DFT results

Within hybrid DFT (HSE06), the neutral point defect V_Ta in tetragonal Ta4AlGe (tantalum aluminum germanide) in I422 (24-atom supercell, elemental reference states) (remark: doubtful: it includes the strain energy of another functional's geometry) is found to have a defect formation energy of 3.02 eV.
Within MACE-MPA-0 (machine-learned potential), rhombohedral Hf-Zr-Ir-W compound HfZrIrW3 in R3m (remark: doubtful: the cell and its end members may not have kept one structure) is found to have an energy of mixing from HfZrW4 and HfZrIr4 in the F-43m structure of -39.36 meV/atom.
Within DFT (r2SCAN), rhombohedral Pd-Au compound PdAu2(11-20) surface in R-3m (8.5 Å slab) is found to have a work function of 4.97 eV.
The (11-20) surface of Al5As2Sb3 in R3m (8.4 Å film) was studied in hybrid DFT (HSE06), where its surface energy equals 0.61 J/m2.
Within SCAN+rVV10, the point defect Ru_Ag in monoclinic Ag2CO3 (substituted fraction x = 1/12) is found to have a net spin moment of the cell of 3 μB.
monoclinic Sr3Ca3Ga4P8 (strontium calcium gallium phosphide) in C2 was studied in hybrid DFT (HSE06), where its energy of mixing from Sr3Ga2P4 and Ca3Ga2P4 in the C2/c structure equals 6.955 meV/atom.
Within HISS, the (101) facet of tetragonal Na2PdH4 (sodium palladium hydride) in I4/mmm (12.3 Å slab) (remark: doubtful: it includes the strain energy of another functional's geometry) is found to have a surface energy of 0.19 J/m2.
Within mBEEF, monoclinic Mg-In compound Mg8In3(110) surface in C2/m (8.1 Å slab) is found to have a density of states within about 0.2 eV of the Fermi level of 0.449 states/eV per atom.
Within HISS, the (100) surface of HfVGa in P4/nmm (5.5 Å film) is found to have a density of states within about 0.2 eV of the Fermi level of 0.718 states/eV per atom.
Within HSE06+D3(BJ), monoclinic Cd2Sn3ZnO6 (cadmium tin zinc oxide) in Cm is found to have a calculated widest gap near the Fermi level of 0.745 eV and a calculated gap between filled and empty levels of 0.457 eV.
tetragonal ZrCoGe (zirconium cobalt germanide) in P4/nmm was studied in OFR2, where its density of states within about 0.2 eV of the Fermi level equals 0.818 states/eV per atom.
trigonal NaGeP in P3m1 was studied in HSEsol, where its calculated widest gap near the Fermi level equals 1.163 eV and its calculated gap between filled and empty levels equals 1.163 eV.
Within DFT (r2SCAN), an isolated sheet of orthorhombic FeGeOSe in Pca21 (2-layer) (remark: not the ground state; doubtful: the cells may differ in a second way, such as a distortion that only some of them made, so their differences needn't come from the stated change) is found to have an electron affinity of 4.19 eV.
Within PET-OMat-S (machine-learned potential), the neutral point defect V_Ga in orthorhombic BaGa2B2O7 in Cmcm (24-atom supercell, elemental reference states) is found to have a defect formation energy of 9.47 eV.
Within DFT (PBEsol), tetragonal CeFe2Ge2 (cerium iron germanide) in I4/mmm (remark: doubtful) is found to have a density of states within about 0.4 eV of the Fermi level of 1.722 states/eV per atom.
Within BEEF-vdW, the point defect Al_Zn in orthorhombic Mg-Ag-Zn compound Mg5AgZn2 in Fmmm (substituted fraction x = 1/8) is found to have a density of states within about 0.4 eV of the Fermi level of 0.352 states/eV per atom.